Calculated properties

According to r2SCAN, the (100) surface of Ca6ZnAl (space group I4/mmm) (5.3 Å film) has a surface energy of 0.57 J m-2.

At the r2SCAN+D3(BJ)-ATM level, Ga substituting for Zn in Cu3Zn (space group I4/mmm) (1 in 9) shows an electronic density of states near the Fermi level (within about 0.4 eV) of 0.272 states/eV per atom.

According to PET-MAD-S 1.6+D3(BJ) (machine-learned potential), tetragonal Ca1 S1 Se1 Sn1 (space group I-4m2) has a frequency of the highest optical mode at Γ in the computed cell of 230.9 cm-1 and a ΔH_mix relative to CaSnS2 (P4/mmm) and CaSnSe2 (P4/mmm) of 6.899 meV per atom.

At the PBEsol+SOC level, Ta2MnRu3 (space group P4/mmm) shows an electronic density of states near the Fermi level (within about 0.4 eV) of 0.650 states/eV per atom, a highest spin moment of any atom of 3.569 Bohr magnetons and a magnitude of the largest atomic orbital magnetic moment of 0.028 Bohr magnetons.

At the PBEsol level, tetragonal Au4 Mn3 (space group I4/mmm) (remark: not the ground state) shows an electronic density of states near the Fermi level (within about 0.2 eV) of 0.597 states/eV per atom, a DOS spin polarization near E_F of -41.78 %, a Hill shear modulus of 35.72 GPa, a Hill Young's modulus E_H of 98.21 GPa, an elastic stiffness c11 of 128.3 GPa and an elastic stiffness c12 of 122.1 GPa.

According to r2SCAN, As substituting for Se (3-fold site) in Bi2Se3O10 (space group C2/c) (1 in 6) has a net spin magnetisation per cell of 1 Bohr magnetons and a highest spin moment of any atom of 0.169 Bohr magnetons.

According to LDA, orthorhombic Cu1 Ir2 Sc3(100) (space group Cmmm) (thickness t = 9.1 Å) has an electronic density of states near the Fermi level (within about 0.2 eV) of 0.568 states/eV per atom.

At the PET-OMat-S (machine-learned potential) level, Ga4AlAs3Sb2 (space group R3m) shows a frequency of the lowest Γ-point optical mode (negative values denote imaginary frequencies) of 35.62 cm-1.

According to r2SCAN+rVV10, the point defect Ge_Al (site 5 of 5) in tetragonal Ag3 Al5 (space group P4mm) (1/20 substitution) has a substitution energy of 0.69 eV.

According to HSE06, tetragonal Hf1 N1 Ta1(100) (space group P4/nmm) (thickness t = 4.9 Å) has a computed band gap of 0.00 eV.

At the PET-OMat-S (machine-learned potential) level, hexagonal Al1 Ge1 N2 Ti4 (space group P-6m2) shows a frequency of the lowest Γ-point optical mode (negative values denote imaginary frequencies) of 101.8 cm-1.

According to PBEsol, the neutral point defect V_Mn in tetragonal Mn2 O7 Sr3 (space group I4/mmm) (48 atoms per supercell) (remark: not the ground state; doubtful: the cell isn't fully relaxed) has an electronic density of states near the Fermi level (within about 0.4 eV) of 0.412 states/eV per atom, a DOS spin polarization near E_F of 84.43 %, a net spin magnetisation per cell of 17 Bohr magnetons and a highest spin moment of any atom of 2.302 Bohr magnetons.

According to PBEsol, tetragonal Ba5 Mg1 (space group P4/mmm) has a frequency of the lowest Γ-point optical mode (negative values denote imaginary frequencies) of 29.71 cm-1.

At the HSE06 level, tetragonal Au1 Pd3(100) (space group I4/mmm) (thickness t = 9.8 Å) shows a WF of 5.19 eV.

According to HSE06, tetragonal Al1 In1 Zr2(110) (space group P4/mmm) (thickness t = 6.5 Å) has a WF of 3.82 eV.

At the GAM level, tetragonal Al2 Ru3 Ti1 (space group P4/mmm) shows a computed band gap of 0.00 eV.

According to HISS, the neutral point defect Si_Ni in orthorhombic Ni1 Si1 Ta1 (space group Pnma) (24 atoms per supercell) has an electronic density of states near the Fermi level (within about 0.4 eV) of 0.279 states/eV per atom.

At the r2SCAN+D3(BJ) level, monoclinic Mo1 Re1 S3 Se1 (space group Cm) (remark: doubtful: the average over energy may be far from the value at the Fermi level itself, and can even change the other way) shows an electronic density of states near the Fermi level (within about 0.4 eV) of 0.417 states/eV per atom.

According to PBEsol, orthorhombic La2 Rh1 Sn4(010) (space group Amm2) (thickness t = 11.5 Å) (remark: doubtful: the cell's symmetry or starting geometry may have kept it from a lower structure) has a WF of 3.72 eV.

According to r2SCAN, the neutral point defect V_Pd (6-fold site) in monoclinic Ag2 Ca3 Pd7 (space group C2/m) (36 atoms per supercell) has an electronic density of states near the Fermi level (within about 0.4 eV) of 0.389 states/eV per atom.

At the LDA level, tetragonal Ca1 Pd4 Sn2(101) (space group I4/mcm) (thickness t = 11.6 Å) shows an electronic density of states near the Fermi level (within about 0.2 eV) of 0.448 states/eV per atom.

At the r2SCAN level, the (100) surface of ScCoH3 (space group Cmcm) (6.9 Å film) shows an electron affinity χ of 3.07 eV.

According to WC, tetragonal Ta2 W1(001) (space group I4/mmm) (thickness t = 19.5 Å) has a computed band gap of 0.00 eV.

At the HSE06 level, tetragonal Fe1 Ga3 Sc4(110) (space group P4/mmm) (thickness t = 4.5 Å) shows a computed band gap of 0.00 eV.